First-principles data

- rubidium fluoride RbF (Amm2): r2SCAN+rVV10 ρ 4.45 g cm⁻³, decomposition energy (negative if stable) 39 meV atom⁻¹, atomization energy per atom 3.74 eV atom⁻¹ [observed: RbF (Fm-3m): cohesive energy = 171 kcal/mol; RbF (rock salt, Fm-3m): density = 3.843 g/cm³ (polycrystal)]
- manganese cobalt ruthenium arsenide Mn3Co2RuAs3 (Amm2): DFT-r2SCAN ρ 8.19 g cm⁻³, decomposition energy (negative if stable) 46 meV atom⁻¹, atomization energy per atom 4.09 eV atom⁻¹, density of states at the Fermi energy 0.48 per eV per atom
- cesium potassium vanadium fluoride CsKV2F6 (P6_3/mmc): r2SCAN+U ρ 4.05 g cm⁻³, decomposition energy (negative if stable) 44 meV atom⁻¹
- rubidium lutetium oxide RbLuO2 (R-3m): DFT-r2SCAN ρ 7.42 g cm⁻³, decomposition energy (negative if stable) -108 meV atom⁻¹, atomization energy per atom 5.60 eV atom⁻¹ [observed: density = 7.6 g/cm³]
- lanthanum thorium tin selenide La2ThSnSe3 (Cc): r2SCAN+rVV10 ρ 7.49 g cm⁻³, atomization energy per atom 5.57 eV atom⁻¹
- SrHgSn (P63mc): DFT-PBE ρ 7.53 g cm⁻³, decomposition energy (negative if stable) -43 meV atom⁻¹, atomization energy per atom 2.21 eV atom⁻¹, density of states at the Fermi energy 0.16 per eV per atom
- Mn2CoNi2 (I4/mmm): DFT-r2SCAN ρ 8.04 g cm⁻³, decomposition energy (negative if stable) 87 meV atom⁻¹, atomization energy per atom 4.24 eV atom⁻¹, density of states at the Fermi energy 0.48 per eV per atom
- Na-Ca-Ga-Sn compound NaCaGa2Sn2 (P6_3/mmc): DFT-r2SCAN ρ 4.59 g cm⁻³, atomization energy per atom 2.95 eV atom⁻¹, density of states at the Fermi energy 0.19 per eV per atom